First-principles data

| formula | symmetry | theory | bulk modulus [GPa] |
|---|---|---|---|
| Bi2SbAs5Te6 | Pm, #6 | MACE-MPA-0 (machine-learned potential) | 30 |
| Ca4As7P | Cm, #8 | DFT (PBEsol) | 51 |